Relaxed structures from a DFT study of C on O's site next to Sc on Hf's site in HfO2 (Pca21)

They can include metastable forms and reference structures, such as a clean host or a free molecule. Learned potentials proposed many of the starting structures, and made any amorphous part.

A periodic cell (CHf47O95Sc, charge +3), relaxed in HSE06:
144
Lattice="-5.245 -10.0681 5.0615 -5.245 5.0341 -10.1229 5.245 -5.0341 -10.1229" pbc="T T T"
Hf -0.102 -1.045 -17.89
O -1.339 -4.853 -16.47
O -1.314 0.094 -16.507
O -2.635 -2.706 -15.779
Hf -2.423 -6.21 -15.176
Sc -2.636 -0.637 -15.166
Hf 0.293 -4.052 -15.125
C -1.62 -2.797 -14.986
O -3.87 -5.264 -13.903
O -1.235 -4.885 -13.864
O -1.234 0.224 -13.9
O -1.871 -2.244 -13.823
O -3.92 -0.088 -13.827
O -4.546 -7.932 -13.364
O -1.923 -7.222 -13.373
O -4.458 -2.848 -13.407
O 0.699 -2.849 -13.395
Hf -2.771 -8.898 -12.642
Hf -5.44 -6.27 -12.628
Hf -0.174 -6.265 -12.596
Hf -2.863 -3.993 -12.567
Hf 2.452 -3.837 -12.637
Hf -0.103 -1.119 -12.639
Hf -2.81 1.248 -12.585
O -4.035 -10.308 -11.403
O -1.406 -9.883 -11.369
O -4.037 -5.239 -11.386
O 1.199 -5.209 -11.378
O -1.435 -4.898 -11.35
O 3.828 -4.815 -11.398
O -4.036 -0.181 -11.354
O -1.41 0.167 -11.398
O -0.781 -2.233 -11.001
O -3.356 -2.853 -10.898
O 1.894 -2.844 -10.854
O -5.964 -2.187 -10.852
O -3.324 -7.917 -10.843
O -5.956 -7.232 -10.835
O -0.699 -7.231 -10.807
O -3.336 2.19 -10.805
Hf -2.442 -11.255 -10.113
Hf -5.052 -8.901 -10.124
Hf 0.19 -8.909 -10.094
Hf -2.451 -6.246 -10.07
Hf 2.783 -6.198 -10.127
Hf -5.098 -3.862 -10.105
Hf 0.144 -3.855 -10.125
Hf -2.472 -1.168 -10.123
Hf -5.084 1.193 -10.113
O -3.834 -10.253 -8.862
O -3.834 -5.223 -8.861
O 1.409 -5.217 -8.856
O -6.464 -4.845 -8.859
O 4.018 -4.789 -8.918
O -6.466 0.191 -8.871
O -1.229 0.194 -8.879
O -1.201 -9.877 -8.836
O -1.211 -4.848 -8.847
O -3.847 -0.167 -8.85
O -1.896 -2.189 -8.359
O -1.905 -12.22 -8.292
O -4.519 -7.89 -8.322
O 0.791 -7.885 -8.264
O -7.166 -7.173 -8.28
O -1.887 -7.216 -8.287
O 3.39 -7.173 -8.283
O -4.52 -2.868 -8.325
O 0.722 -2.836 -8.344
O -7.139 -2.168 -8.325
O -4.566 2.185 -8.274
Hf 2.546 -8.923 -7.683
Hf -0.149 -11.213 -7.565
Hf -2.783 -8.886 -7.583
Hf -5.402 -6.198 -7.595
Hf -0.158 -6.205 -7.596
Hf -2.781 -3.87 -7.585
Hf -8.036 -3.849 -7.607
Hf 2.433 -3.845 -7.613
Hf -5.395 -1.196 -7.6
Hf -0.177 -1.147 -7.615
Hf -2.798 1.186 -7.598
O -4.04 -10.252 -6.329
O 1.257 -10.021 -6.293
O -1.429 -9.877 -6.299
O -9.261 -5.185 -6.337
O -4.026 -5.235 -6.327
O 1.147 -5.143 -6.346
O -1.421 -4.87 -6.314
O -6.638 -4.815 -6.328
O -3.951 -0.272 -6.337
O -1.401 0.209 -6.337
O -0.692 -12.183 -5.761
O -3.301 -7.905 -5.775
O -5.951 -7.203 -5.792
O -0.573 -7.213 -5.764
O -3.306 -2.891 -5.768
O -8.593 -2.785 -5.826
O -5.931 -2.159 -5.763
O -0.698 -2.158 -5.818
O -3.478 2.2 -5.787
O 1.969 -2.949 -5.717
Hf 0.178 -13.878 -5.104
Hf -2.48 -11.249 -5.05
Hf -7.663 -6.186 -5.076
Hf -5.059 -3.869 -5.058
Hf -2.417 -1.202 -5.068
Hf -5.076 -8.868 -5.045
Hf 0.054 -8.937 -4.955
Hf -2.446 -6.211 -5.048
Hf 0.097 -3.812 -5.019
O -3.85 -10.247 -3.802
O -1.242 -9.907 -3.766
O -9.081 -5.201 -3.839
O -3.833 -5.244 -3.793
O -1.239 -4.857 -3.781
O -6.46 -4.848 -3.791
O -3.833 -0.234 -3.767
O -1.233 0.196 -3.803
O -1.869 -7.256 -3.276
O -7.172 -7.196 -3.258
O -1.9 -2.189 -3.26
O -1.931 -12.238 -3.244
O -4.541 -7.895 -3.247
O -4.543 -2.886 -3.228
O 0.702 -2.796 -3.241
Hf -2.809 -8.901 -2.506
Hf -5.422 -6.209 -2.519
Hf -0.173 -6.209 -2.511
Hf -2.794 -3.867 -2.524
Hf -0.177 -1.136 -2.517
O -4.028 -10.287 -1.263
O -1.412 -9.899 -1.254
O -4.035 -5.23 -1.251
O -1.405 -4.85 -1.263
O -3.35 -7.9 -0.729
O -6.003 -7.231 -0.729
O -3.316 -2.867 -0.701
O -0.697 -2.131 -0.694
Hf -2.466 -11.251 0.021
Hf -5.083 -8.901 0.005
Hf -2.455 -6.229 -0.012
O -3.843 -10.232 1.258
O -3.821 -5.24 1.279
O -4.547 -7.873 1.812

A periodic cell (CHf47O95Sc, charge +2, net moment 1 μB), relaxed in HSE06:
144
Lattice="-5.245 -10.0681 5.0615 -5.245 5.0341 -10.1229 5.245 -5.0341 -10.1229" pbc="T T T"
Hf -0.123 -1.051 -17.858
O -1.348 -4.865 -16.462
O -1.328 0.162 -16.52
O -2.808 -2.814 -15.716
Hf -2.417 -6.218 -15.169
Sc -2.593 -0.741 -15.196
Hf 0.245 -4.011 -15.121
C -1.613 -2.703 -15.033
O -3.84 -5.254 -13.902
O -1.203 -4.936 -13.859
O -3.907 -0.113 -13.853
O -1.234 0.215 -13.91
O -1.895 -2.313 -13.719
O -4.547 -7.924 -13.366
O -1.917 -7.246 -13.369
O -4.511 -2.873 -13.353
O 0.701 -2.853 -13.386
Hf -0.134 -1.135 -12.664
Hf -2.779 -8.904 -12.64
Hf -0.165 -6.266 -12.597
Hf -5.427 -6.248 -12.631
Hf -2.825 -3.955 -12.598
Hf 2.453 -3.841 -12.641
Hf -2.811 1.223 -12.611
O -4.046 -10.305 -11.394
O -1.41 -9.886 -11.372
O -4.033 -5.238 -11.382
O 1.206 -5.213 -11.377
O -1.428 -4.89 -11.353
O 3.829 -4.824 -11.4
O -4.036 -0.183 -11.36
O -1.417 0.167 -11.402
O -0.769 -2.219 -10.977
O -3.34 -2.855 -10.887
O -3.326 -7.919 -10.84
O -5.951 -7.212 -10.831
O -0.701 -7.228 -10.798
O 1.903 -2.848 -10.848
O -5.958 -2.174 -10.838
O -3.337 2.183 -10.817
Hf -2.45 -11.256 -10.113
Hf -5.067 -8.897 -10.125
Hf 0.188 -8.907 -10.09
Hf -2.456 -6.237 -10.08
Hf 2.782 -6.196 -10.123
Hf -5.085 -3.859 -10.118
Hf 0.148 -3.852 -10.128
Hf -2.468 -1.169 -10.12
Hf -5.083 1.19 -10.111
O -3.84 -10.255 -8.863
O -3.835 -5.222 -8.857
O 1.407 -5.215 -8.858
O -6.46 -4.839 -8.862
O 4.019 -4.8 -8.919
O -6.47 0.202 -8.858
O -1.223 0.191 -8.876
O -1.207 -9.877 -8.841
O -1.213 -4.843 -8.848
O -3.846 -0.165 -8.85
O -1.909 -12.226 -8.3
O -4.526 -7.891 -8.317
O -7.168 -7.181 -8.291
O -1.895 -7.211 -8.282
O -4.521 -2.865 -8.326
O 0.713 -2.831 -8.348
O -7.147 -2.165 -8.319
O -1.903 -2.182 -8.345
O -4.571 2.188 -8.273
O 0.775 -7.891 -8.248
O 3.373 -7.166 -8.249
Hf -0.152 -11.214 -7.569
Hf -2.787 -8.89 -7.584
Hf 2.531 -8.915 -7.637
Hf -5.408 -6.201 -7.597
Hf -0.159 -6.198 -7.592
Hf -8.034 -3.851 -7.603
Hf -2.784 -3.867 -7.585
Hf 2.434 -3.835 -7.609
Hf -5.399 -1.192 -7.596
Hf -0.177 -1.15 -7.606
Hf -2.808 1.187 -7.587
O 1.159 -5.138 -6.354
O -4.046 -10.258 -6.338
O 1.243 -10.103 -6.304
O -1.419 -9.872 -6.307
O -9.265 -5.196 -6.335
O -4.029 -5.236 -6.326
O -1.42 -4.869 -6.315
O -6.644 -4.83 -6.33
O -3.974 -0.256 -6.33
O -1.409 0.207 -6.333
O -0.696 -12.198 -5.772
O -3.301 -7.907 -5.773
O -5.952 -7.208 -5.791
O -0.578 -7.205 -5.751
O -3.311 -2.888 -5.769
O -8.582 -2.812 -5.809
O -5.934 -2.177 -5.775
O -0.705 -2.16 -5.808
O -3.464 2.2 -5.787
O 1.947 -2.902 -5.746
Hf 0.179 -13.885 -5.099
Hf -2.469 -11.241 -5.057
Hf -5.076 -8.88 -5.053
Hf -7.672 -6.198 -5.074
Hf -5.063 -3.875 -5.058
Hf -2.431 -1.194 -5.064
Hf 0.118 -8.921 -4.969
Hf -2.445 -6.213 -5.047
Hf 0.118 -3.824 -5.03
O -3.839 -10.243 -3.805
O -1.215 -9.891 -3.785
O -9.09 -5.211 -3.828
O -3.834 -5.244 -3.794
O -6.461 -4.857 -3.794
O -1.238 -4.847 -3.783
O -3.831 -0.219 -3.772
O -1.225 0.193 -3.802
O -7.176 -7.201 -3.254
O -1.892 -7.23 -3.26
O -1.925 -12.226 -3.247
O -4.546 -7.897 -3.25
O -4.539 -2.889 -3.236
O 0.7 -2.81 -3.243
O -1.909 -2.18 -3.248
Hf -2.804 -8.892 -2.514
Hf -5.422 -6.212 -2.52
Hf -0.17 -6.205 -2.515
Hf -2.793 -3.868 -2.524
Hf -0.178 -1.145 -2.518
O -4.033 -10.268 -1.266
O -1.412 -9.887 -1.264
O -4.037 -5.225 -1.253
O -1.406 -4.844 -1.258
O -3.346 -7.892 -0.728
O -5.996 -7.227 -0.727
O -3.321 -2.863 -0.698
O -0.702 -2.137 -0.687
Hf -2.461 -11.241 0.013
Hf -5.081 -8.897 0.006
Hf -2.454 -6.22 -0.004
O -3.841 -10.234 1.26
O -3.823 -5.23 1.279
O -4.543 -7.876 1.814

A periodic cell (CHf47O95Sc, charge -1), relaxed in HSE06:
144
Lattice="-5.245 -10.0681 5.0615 -5.245 5.0341 -10.1229 5.245 -5.0341 -10.1229" pbc="T T T"
Hf -0.186 -1.19 -17.713
O -1.431 0.16 -16.466
O -1.417 -4.843 -16.45
O -0.724 -2.184 -15.915
Hf -2.464 -6.2 -15.19
Hf 0.177 -3.849 -15.178
Hf -2.475 -1.181 -15.18
O -3.849 -5.22 -13.928
O -1.22 -4.846 -13.928
O -3.841 -0.191 -13.914
O -1.223 0.186 -13.941
O -4.54 -7.893 -13.392
O -1.903 -7.208 -13.405
O -4.557 -2.854 -13.395
O 0.699 -2.868 -13.364
O -1.923 -2.186 -13.391
Hf -2.782 -8.879 -12.661
Hf -5.435 -6.212 -12.655
Hf -2.808 -3.86 -12.656
Hf -0.177 -1.172 -12.651
Hf -2.76 1.176 -12.659
Hf -0.175 -6.195 -12.65
Hf 2.45 -3.857 -12.633
O -4.028 -10.275 -11.414
O -1.416 -9.883 -11.405
O -4.045 -5.222 -11.392
O 1.205 -5.235 -11.381
O -1.421 -4.856 -11.393
O 3.829 -4.851 -11.381
O -4.035 -0.161 -11.387
O -1.423 0.14 -11.405
O -3.334 -7.89 -10.919
O -5.977 -7.227 -10.887
O -0.704 -7.22 -10.874
O -3.332 -2.854 -10.87
O 1.931 -2.909 -10.804
O -5.941 -2.164 -10.846
O -0.707 -2.192 -10.836
O -3.209 2.183 -10.831
Hf -5.084 -8.919 -10.181
Hf -2.447 -11.221 -10.096
Hf 0.159 -8.905 -10.116
Hf -2.451 -6.239 -10.126
Hf 2.792 -6.211 -10.117
Hf -5.074 -3.854 -10.126
Hf 0.166 -3.867 -10.105
Hf -2.451 -1.178 -10.112
Hf -5.057 1.174 -10.117
O -3.861 -10.235 -8.861
O -1.153 -9.953 -8.908
O -3.795 -5.205 -8.859
O -1.205 -4.869 -8.857
O 4.036 -4.857 -8.858
O -3.839 -0.179 -8.857
O -6.436 0.196 -8.858
O 1.415 -5.238 -8.849
O -6.427 -4.832 -8.849
O -1.268 0.138 -8.803
O -4.546 -7.857 -8.53
O -1.887 -7.259 -8.385
O -1.931 -12.248 -8.292
O 0.709 -7.898 -8.314
O -7.107 -7.202 -8.267
O 3.334 -7.219 -8.318
O 0.689 -2.888 -8.279
O -4.519 -2.827 -8.349
O -7.152 -2.17 -8.299
O -1.9 -2.186 -8.314
O -4.51 2.191 -8.33
Hf -0.179 -11.236 -7.605
Hf 2.446 -8.892 -7.588
Hf -5.279 -6.215 -7.602
Hf -0.202 -6.227 -7.593
Hf -8.012 -3.876 -7.575
Hf 2.441 -3.857 -7.588
Hf -2.789 -3.83 -7.571
Hf -5.406 -1.168 -7.596
Hf -0.167 -1.177 -7.559
Hf -2.773 1.167 -7.587
Hf -2.96 -8.802 -7.5
O -3.994 -10.375 -6.331
O 1.202 -10.261 -6.327
O -1.434 -9.846 -6.339
O -9.3 -5.207 -6.309
O 1.187 -5.241 -6.315
O -6.678 -4.984 -6.315
O -4.081 -5.008 -6.347
O -1.408 -4.828 -6.324
O -4.035 -0.168 -6.328
O -1.4 0.196 -6.3
C -3.857 -7.581 -5.939
O -0.71 -12.226 -5.791
O 1.869 -7.886 -5.794
O -5.347 -7.282 -5.816
O -0.842 -7.258 -5.814
O -8.559 -2.879 -5.768
O 1.928 -2.875 -5.759
O -3.323 -2.79 -5.762
O -5.971 -2.184 -5.813
O -3.325 2.181 -5.776
O -0.698 -2.164 -5.75
Hf 0.144 -13.903 -5.062
Hf -2.462 -11.241 -5.081
Hf 0.135 -8.906 -5.072
Sc -5.069 -9.12 -4.972
Hf -7.767 -6.156 -4.998
Hf -2.482 -6.169 -5.047
Hf 0.175 -3.856 -5.047
Hf -5.091 -3.82 -5.028
Hf -2.44 -1.15 -5.032
O -3.826 -10.325 -3.752
O -1.23 -9.885 -3.802
O -9.096 -5.213 -3.802
O -3.858 -5.211 -3.781
O -6.474 -4.844 -3.801
O -1.202 -4.79 -3.756
O -3.837 -0.178 -3.789
O -1.195 0.203 -3.776
O -1.911 -12.267 -3.268
O -7.142 -7.213 -3.292
O -1.928 -7.185 -3.244
O -4.527 -2.844 -3.237
O 0.735 -2.848 -3.236
O -1.915 -2.151 -3.215
O -4.571 -7.969 -3.065
Hf -2.817 -8.885 -2.523
Hf -5.406 -6.242 -2.519
Hf -0.177 -6.198 -2.523
Hf -2.789 -3.854 -2.51
Hf -0.16 -1.169 -2.523
O -1.408 -9.885 -1.258
O -4.027 -5.231 -1.254
O -4.018 -10.274 -1.225
O -1.407 -4.841 -1.248
O -3.294 -7.913 -0.662
O -5.954 -7.202 -0.695
O -3.311 -2.868 -0.706
O -0.668 -2.166 -0.706
Hf -2.428 -11.246 0.033
Hf -5.056 -8.882 0.01
Hf -2.444 -6.209 0.015
O -3.814 -10.257 1.294
O -3.805 -5.216 1.274
O -4.525 -7.896 1.829

A periodic cell (CHf47O95Sc, charge +3), relaxed in DD-r2SCAN (21.2% exact exchange):
144
Lattice="-5.2256 -10.0338 5.043 -5.2256 5.0169 -10.086 5.2256 -5.0169 -10.086" pbc="T T T"
Hf -0.103 -1.044 -17.823
O -1.329 -4.829 -16.411
O -1.304 0.097 -16.446
O -2.654 -2.714 -15.703
Hf -2.417 -6.187 -15.122
Hf 0.288 -4.038 -15.075
Sc -2.63 -0.637 -15.114
C -1.627 -2.786 -14.925
O -3.858 -5.246 -13.853
O -1.236 -4.861 -13.818
O -1.87 -2.237 -13.76
O -3.913 -0.094 -13.779
O -1.237 0.227 -13.849
O -4.535 -7.91 -13.305
O -1.923 -7.189 -13.312
O -4.448 -2.843 -13.344
O 0.689 -2.846 -13.339
Hf -2.76 -8.869 -12.598
Hf -5.418 -6.244 -12.583
Hf -0.173 -6.24 -12.552
Hf 2.443 -3.826 -12.593
Hf -0.105 -1.115 -12.595
Hf -2.847 -3.976 -12.521
Hf -2.799 1.241 -12.54
O -4.014 -10.278 -11.363
O 3.822 -4.792 -11.357
O -1.398 0.172 -11.356
O -1.394 -9.843 -11.329
O -4.014 -5.228 -11.344
O 1.202 -5.196 -11.339
O -1.421 -4.876 -11.311
O -4.014 -0.186 -11.315
O -0.775 -2.22 -10.951
O -3.306 -7.898 -10.792
O -5.929 -7.201 -10.786
O -0.69 -7.197 -10.756
O -3.337 -2.85 -10.846
O 1.892 -2.841 -10.804
O -5.935 -2.171 -10.8
O -3.316 2.174 -10.754
Hf -2.433 -11.213 -10.077
Hf -5.035 -8.872 -10.088
Hf 0.187 -8.88 -10.059
Hf 2.771 -6.174 -10.09
Hf -5.08 -3.852 -10.07
Hf 0.144 -3.844 -10.089
Hf -2.463 -1.162 -10.085
Hf -5.066 1.187 -10.078
Hf -2.444 -6.222 -10.036
O 3.995 -4.768 -8.884
O -3.827 -10.223 -8.831
O -1.204 -9.838 -8.806
O -3.828 -5.21 -8.829
O 1.397 -5.204 -8.826
O -6.448 -4.823 -8.829
O -1.214 -4.825 -8.816
O -3.839 -0.171 -8.819
O -6.449 0.194 -8.841
O -1.231 0.199 -8.846
O -1.905 -12.171 -8.25
O -4.511 -7.87 -8.28
O -4.51 -2.865 -8.282
O 0.714 -2.832 -8.304
O -7.121 -2.153 -8.282
O -1.895 -2.174 -8.316
O 0.778 -7.865 -8.222
O -1.889 -7.183 -8.245
O -7.146 -7.141 -8.238
O 3.368 -7.142 -8.238
O -4.556 2.17 -8.232
Hf 2.533 -8.892 -7.653
Hf -2.773 -8.858 -7.556
Hf -5.382 -6.175 -7.567
Hf -0.159 -6.182 -7.569
Hf -2.771 -3.858 -7.558
Hf -8.006 -3.839 -7.581
Hf 2.425 -3.834 -7.586
Hf -5.375 -1.19 -7.573
Hf -0.175 -1.141 -7.587
Hf -2.786 1.181 -7.572
Hf -0.149 -11.174 -7.537
O -4.019 -10.223 -6.308
O 1.259 -10.001 -6.27
O -1.416 -9.836 -6.278
O -9.219 -5.175 -6.315
O -4.004 -5.221 -6.304
O 1.145 -5.127 -6.329
O -6.607 -4.793 -6.307
O -1.41 -4.847 -6.292
O -3.932 -0.272 -6.315
O -1.39 0.214 -6.314
O -5.922 -7.171 -5.76
O -8.554 -2.786 -5.793
O -0.688 -2.141 -5.784
O -3.457 2.188 -5.756
O -0.683 -12.134 -5.727
O -3.284 -7.885 -5.743
O -0.568 -7.179 -5.731
O -3.288 -2.886 -5.736
O 1.969 -2.949 -5.682
O -5.903 -2.143 -5.73
Hf 0.176 -13.834 -5.085
Hf -7.637 -6.162 -5.06
Hf -2.47 -11.208 -5.033
Hf -5.058 -8.839 -5.028
Hf -2.439 -6.188 -5.031
Hf -5.041 -3.856 -5.04
Hf 0.094 -3.801 -5.002
Hf -2.409 -1.195 -5.048
Hf 0.061 -8.904 -4.941
O -3.841 -10.216 -3.79
O -1.239 -9.864 -3.756
O -9.053 -5.186 -3.827
O -3.826 -5.231 -3.78
O -6.443 -4.825 -3.78
O -1.243 -4.834 -3.768
O -3.828 -0.238 -3.756
O -1.237 0.202 -3.79
O -1.871 -7.221 -3.251
O -1.93 -12.187 -3.22
O -4.531 -7.876 -3.223
O -7.152 -7.163 -3.235
O -4.533 -2.884 -3.204
O 0.691 -2.796 -3.215
O -1.9 -2.172 -3.234
Hf -2.797 -8.872 -2.498
Hf -5.401 -6.185 -2.512
Hf -0.174 -6.185 -2.501
Hf -2.784 -3.855 -2.514
Hf -0.176 -1.13 -2.508
O -4.006 -10.257 -1.26
O -1.399 -9.859 -1.252
O -1.393 -4.826 -1.259
O -4.012 -5.217 -1.248
O -3.33 -7.881 -0.714
O -5.973 -7.198 -0.716
O -3.297 -2.864 -0.685
O -0.687 -2.115 -0.676
Hf -2.457 -11.212 0.019
Hf -5.065 -8.872 0.005
Hf -2.447 -6.205 -0.011
O -3.837 -10.204 1.252
O -3.815 -5.226 1.273
O -4.537 -7.854 1.818

A periodic cell (CHf47O95Sc, charge +2, net moment 1 μB), relaxed in DD-r2SCAN (21.2% exact exchange):
144
Lattice="-5.2256 -10.0338 5.043 -5.2256 5.0169 -10.086 5.2256 -5.0169 -10.086" pbc="T T T"
Hf -0.125 -1.05 -17.792
O -1.319 0.163 -16.458
O -1.338 -4.842 -16.402
O -2.818 -2.815 -15.646
Hf -2.411 -6.196 -15.115
Hf 0.242 -4.002 -15.069
Sc -2.589 -0.739 -15.143
C -1.613 -2.69 -14.975
O -3.829 -5.24 -13.851
O -1.237 0.219 -13.86
O -1.204 -4.915 -13.81
O -3.901 -0.119 -13.804
O -1.89 -2.3 -13.658
O -4.536 -7.903 -13.307
O -1.917 -7.214 -13.308
O -4.498 -2.869 -13.292
O 0.692 -2.852 -13.329
Hf -2.769 -8.877 -12.596
Hf -5.405 -6.223 -12.587
Hf -0.165 -6.244 -12.552
Hf -2.811 -3.942 -12.552
Hf 2.444 -3.831 -12.595
Hf -0.136 -1.132 -12.619
Hf -2.801 1.216 -12.566
O -4.025 -10.277 -11.354
O 3.823 -4.802 -11.358
O -1.405 0.172 -11.361
O -1.398 -9.847 -11.332
O -4.01 -5.228 -11.34
O 1.209 -5.201 -11.338
O -1.415 -4.869 -11.313
O -4.014 -0.188 -11.32
O -0.762 -2.207 -10.926
O -3.308 -7.901 -10.789
O -5.924 -7.181 -10.782
O -3.321 -2.853 -10.835
O 1.902 -2.846 -10.798
O -5.93 -2.159 -10.786
O -3.318 2.167 -10.765
O -0.692 -7.196 -10.747
Hf -2.442 -11.215 -10.077
Hf -5.05 -8.869 -10.088
Hf 0.185 -8.88 -10.055
Hf 2.77 -6.173 -10.087
Hf -5.067 -3.849 -10.082
Hf 0.148 -3.841 -10.092
Hf -2.46 -1.163 -10.082
Hf -5.066 1.183 -10.075
Hf -2.449 -6.214 -10.045
O 3.995 -4.778 -8.885
O -3.834 -10.226 -8.832
O -1.211 -9.839 -8.811
O -3.829 -5.21 -8.825
O 1.394 -5.203 -8.828
O -6.444 -4.818 -8.831
O -1.216 -4.821 -8.816
O -3.839 -0.171 -8.818
O -6.453 0.205 -8.827
O -1.226 0.195 -8.844
O -1.909 -12.177 -8.259
O -4.517 -7.872 -8.276
O -4.511 -2.863 -8.284
O 0.705 -2.828 -8.307
O -7.128 -2.151 -8.276
O -1.903 -2.167 -8.302
O 0.762 -7.872 -8.205
O -1.897 -7.179 -8.24
O -7.148 -7.15 -8.249
O 3.351 -7.136 -8.207
O -4.561 2.172 -8.23
Hf -2.777 -8.863 -7.557
Hf 2.518 -8.885 -7.607
Hf -5.388 -6.179 -7.57
Hf -0.16 -6.176 -7.565
Hf -2.774 -3.856 -7.557
Hf -8.003 -3.841 -7.576
Hf 2.426 -3.824 -7.583
Hf -5.379 -1.187 -7.57
Hf -0.175 -1.145 -7.578
Hf -2.796 1.181 -7.561
Hf -0.152 -11.175 -7.542
O -4.024 -10.23 -6.317
O 1.247 -10.082 -6.28
O -1.404 -9.832 -6.286
O -9.223 -5.186 -6.313
O -4.007 -5.223 -6.304
O 1.156 -5.122 -6.336
O -6.612 -4.809 -6.308
O -1.41 -4.846 -6.293
O -3.954 -0.259 -6.308
O -1.398 0.212 -6.31
O -5.923 -7.177 -5.758
O -8.544 -2.813 -5.776
O -0.695 -2.144 -5.775
O -3.445 2.186 -5.755
O -0.687 -12.15 -5.739
O -3.284 -7.888 -5.74
O -0.573 -7.171 -5.717
O -3.293 -2.885 -5.736
O 1.946 -2.902 -5.712
O -5.906 -2.162 -5.743
Hf 0.177 -13.842 -5.081
Hf -7.645 -6.175 -5.057
Hf -2.459 -11.199 -5.04
Hf -5.058 -8.852 -5.037
Hf 0.125 -8.888 -4.956
Hf -2.438 -6.19 -5.03
Hf -5.045 -3.863 -5.04
Hf 0.115 -3.814 -5.012
Hf -2.423 -1.189 -5.045
O -3.831 -10.214 -3.792
O -1.213 -9.85 -3.775
O -9.063 -5.198 -3.816
O -3.828 -5.233 -3.781
O -6.445 -4.835 -3.782
O -1.242 -4.824 -3.771
O -3.824 -0.225 -3.76
O -1.229 0.198 -3.789
O -1.925 -12.175 -3.223
O -4.536 -7.878 -3.226
O -7.156 -7.169 -3.231
O -1.892 -7.197 -3.236
O -4.529 -2.887 -3.212
O 0.689 -2.81 -3.217
O -1.909 -2.166 -3.224
Hf -2.791 -8.865 -2.507
Hf -5.401 -6.19 -2.513
Hf -0.17 -6.183 -2.506
Hf -2.783 -3.857 -2.515
Hf -0.176 -1.14 -2.509
O -4.01 -10.24 -1.263
O -1.398 -9.848 -1.261
O -1.393 -4.821 -1.254
O -4.015 -5.214 -1.249
O -3.327 -7.874 -0.713
O -5.967 -7.196 -0.714
O -3.303 -2.861 -0.683
O -0.692 -2.122 -0.67
Hf -2.453 -11.202 0.012
Hf -5.063 -8.869 0.005
Hf -2.446 -6.198 -0.004
O -3.835 -10.207 1.254
O -3.817 -5.217 1.274
O -4.533 -7.858 1.819
